* clean m-ZrO2(-111), reaction Zr(Me2amd)* + H(Me2amd)(g) → Zr(Me2amd)2* + H* (on O) (Me2amd = N,N'-dimethylacetamidinate) at a top Zr atom (originally bonded to 6 O), simulation cell with a 1.33 nm² cross-section parallel to the surface: r²SCAN+rVV10 (remark: not checked against measurements; a state may be metastable) reaction energy of the ligand's uptake -0.91 eV
* CBr2I⁺ + Cl + 2e⁻ channel in electron ionization of gaseous CClBr2I: ωB97M-V//ωB97X-D3(BJ) thermochemical threshold energy at 0 K 10.60 eV
* gas-phase dissociative ionization e⁻ + CrO2Me2 → Cr(O)Me2 + O⁺ + 2 e⁻: B2GP-PLYP-D3(BJ)//ωB97X-D3(BJ) (remark: not checked against measurements; the double hybrid and the other functionals disagree; spin-contaminated) thermochemical threshold energy at 0 K 20.01 eV
* aqueous [Ni(C2H4NO2)(H2O)4]⁺, octahedral, triplet, ligand bound by 1 amine N and 1 carboxyl O; ligand, in any protonation state: glycinate: ωB97M-V/SMD//B3LYP-D4 with no outer waters intrinsic atomic orbital charge on Ni 1.37 e, intrinsic atomic orbital charge on the glycinate ligand -0.72 e, mean intrinsic atomic orbital charge per water ligand 0.09 e, intrinsic atomic orbital charge on the most positive H 0.434 e, spin population on Ni 1.76
* hydroxylated α-cristobalite SiO2(101) (4.9 OH/nm², single silanols), etch step (*O)3ZrF + HCl(g) → (*O)2ZrClF···*OH (HCl adding across the Zr-O back bond; Zr in place of the reacting Si atom), computational cell spanning 1.63 nm² in the surface plane: r²SCAN+rVV10 calculated gap of the thin slab with its surface states (before the step) 6.46 eV, calculated gap of the thin slab with its surface states (at the transition state) 5.87 eV, calculated gap of the thin slab with its surface states (with the products adsorbed) 5.78 eV
* wurtzite Al0.75Sc0.25N alloyed with Be at 8.33% of the metal sites and O at 8.33% of the non-metal sites, unstressed, disorder represented by a single Al32Sc12Be4N44O4 quasirandom cell: DFT-HSE06 (remark: the same calculation in r2SCAN+rVV10 missed its lab check) electromechanical coupling kt² 18.5 %
* glassy InGaZnO4, In atom (neighbours O at 2.08, 2.09, 2.13, 2.20 and 2.27 Å; nearest metal Zn at 3.11 Å; 2.35 Å from the defect) at an O vacancy (charge +2; the missing O was bonded to 3 In and 1 Zn; nearest metals In at 2.2 Å, In at 2.4 Å, Zn at 2.5 Å, In at 2.5 Å and Zn at 3.1 Å): LAK ΔSCF on r²SCAN geometries (remark: not checked against measurements; a learned potential made the glass; without the cell's charged background, about 0.2 eV higher per unit of positive charge) core-level In 3d binding-energy shift (relative to its element's mean in the defect-free film) 0.62 eV
* K adatom on freestanding 1H-MoS2 (monolayer) with one Mo atom substituted by Re: rev-vdW-DF2 on r²SCAN+rVV10 geometries (remark: not checked against measurements) barrier to pass through the sheet from where it lands 9.99 eV
* TiAl3 [#139], suspended 0.65 nm diameter [100]-oriented nanowire, D022 structure, 8 atoms per repeat, as Al6Ti2, 300 K, current along the wire: DFT-r2SCAN (remark: not checked against measurements; magnetic here, unlike the bulk, perhaps spuriously; very sensitive to the Fermi level) ballistic conductance (Fermi level shifted by -0.2 eV) 4.10 G₀, ballistic conductance (Fermi level shifted by -0.1 eV) 2.70 G₀, ballistic conductance (Fermi level shifted by +0.1 eV) 1.89 G₀, ballistic conductance (Fermi level shifted by +0.2 eV) 1.78 G₀
* single Ni atom on unsupported 1H-phase MoSe2 monolayer with one Mo atom removed: rev-vdW-DF2 on r²SCAN+rVV10 geometries (remark: not checked against measurements; leaving the opening costs more) barrier to pass through the sheet from where it lands 0.16 eV
* GaN [#186], undissociated basal screw dislocation, Burgers vector 1/3⟨11-20⟩, line along ⟨11-20⟩, core structure: glide set, reconstructed with a double period, dipole array with cores 16 Å apart: DFT-r2SCAN (remark: not checked against measurements) smallest bond angle (at the core) 86 degrees, largest bond angle (at the core) 133 degrees, lowest change in an atom's Voronoi volume from the bulk (at the core) -10.9 %, highest change in an atom's Voronoi volume from the bulk (at the core) 18.8 %
* monoclinic HfO2 [P21/c], Co on Hf's site, charge +2, spin 3/2, about C1 symmetry, nucleus: O with 1 Co at 1.97 Å and 2 Hf at 2.30 to 2.44 Å, 1.97 Å from the atom with the most spin: PBEsol on HSE06 geometries (remark: a lower, rearranged state exists; the ground state is unsure; another electronic state than HSE06's) isotropic ¹⁷O hyperfine coupling a -8.95 MHz, axial ¹⁷O hyperfine coupling b (A∥ = a + 2b) -18.9 MHz, quadrupole coupling eQVzz/h of ¹⁷O -1.48 MHz, net spin on the atom (in its Voronoi cell) 0.565 electrons
* cubic AlAs, Si(As) defect, charge state -1, free-carrier scattering neglected, defect concentration 1 × 10²⁰ cm⁻³: HSE06 (partly with r²SCAN force constants) + T-matrix and Boltzmann transport (remark: the same calculation in r2SCAN missed its lab check on dopants that give free carriers; the defect's scattering is probably a little low) lattice thermal conductivity at 200 K 94.8 W/(m K), lattice thermal conductivity at 400 K 49.2 W/(m K), lattice thermal conductivity at 600 K 32.5 W/(m K)
* the gas-phase dissociative ionization e⁻ + SiH(NH2)3 → Si(NH2)3 + H⁺ + 2 e⁻: ωB97M-V//ωB97X-D3(BJ) (remark: not checked against measurements) thermochemical threshold energy at 0 K 17.54 eV
* interstitial O in amorphous In-Zn oxide (In:Zn = 1:2), at a site where it rests at charge 0 as a peroxide ion, with O bonded to Zn at 2.00 Å, Zn at 2.07 Å, In at 2.24 Å, and O bonded to In at 2.19 Å, In at 2.51 Å: DFT-r2SCAN (remark: a learned potential made the glass; not checked against measurements, and a related check on crystals missed; a single hole may be bound too weakly; one site in one model; a lower form of another sort isn't counted; the holes would rather be in the valence band) transition level below conduction band (-1/-2) 1.11 eV, transition level above valence band (-1/-2) -0.07 eV
* single Ni atom on suspended 1H-MoS2 monolayer with three S-column vacancies surrounding a single ring, at the energy maximum along the penetration reaction coordinate: r²SCAN+rVV10 distance from the sheet's mid-plane 0.11 Å, Bader charge of Ni -0.49 e, Hirshfeld moment of Ni 0.14 μB, net spin moment 0 μB, shortest Ni-Mo distance 2.20 Å, deformation energy of the sheet 0.99 eV